Compound & Case & Method & Remark & Result \\
\hline
gaseous ZnH(iPr) & name: hydrido(isopropyl)zinc & G0W0@ωB97X-D3(BJ)//ωB97X-D3(BJ) & - & binding energy of occupied level 1 (counted from the highest, with levels of like energy grouped) 9.1 eV \\
gaseous GeCl(OMe) & name: chloro(methoxo)germanium & G0W0@ωB97X-D3(BJ)//ωB97X-D3(BJ) & - & binding energy of occupied level 1 (counted from the highest, with levels of like energy grouped) 10.4 eV; binding energy of occupied level 2 (counted from the highest, with levels of like energy grouped) 11.2 eV; binding energy of occupied level 3 (counted from the highest, with levels of like energy grouped) 11.5 eV; binding energy of occupied level 4 (counted from the highest, with levels of like energy grouped) 11.9 eV; binding energy of occupied level 5 (counted from the highest, with levels of like energy grouped) 14.7 eV; binding energy of occupied level 6 (counted from the highest, with levels of like energy grouped) 15.7 eV \\
gaseous Nb(NtBu)(OH)3 & name: (tert-butylimido)trihydroxoniobium & G0W0@ωB97X-D3(BJ)//ωB97X-D3(BJ) & not checked against measurements & binding energy of occupied level 1 (counted from the highest, with levels of like energy grouped) 9.5 eV; binding energy of occupied level 2 (counted from the highest, with levels of like energy grouped) 11.2 eV; binding energy of occupied level 3 (counted from the highest, with levels of like energy grouped) 11.4 eV; binding energy of occupied level 4 (counted from the highest, with levels of like energy grouped) 12.0 eV; binding energy of occupied level 5 (counted from the highest, with levels of like energy grouped) 12.4 eV; binding energy of occupied level 6 (counted from the highest, with levels of like energy grouped) 12.8 eV \\
gaseous SO2Cl & name: chlorodioxosulfur & G0W0@ωB97X-D3(BJ)//ωB97X-D3(BJ) & not checked against measurements & binding energy of occupied level 1 (counted from the highest, with levels of like energy grouped) 11.2 eV; binding energy of occupied level 2 (counted from the highest, with levels of like energy grouped) 12.6 eV; binding energy of occupied level 3 (counted from the highest, with levels of like energy grouped) 13.1 eV; binding energy of occupied level 4 (counted from the highest, with levels of like energy grouped) 13.1 eV; binding energy of occupied level 5 (counted from the highest, with levels of like energy grouped) 13.7 eV; binding energy of occupied level 6 (counted from the highest, with levels of like energy grouped) 13.8 eV \\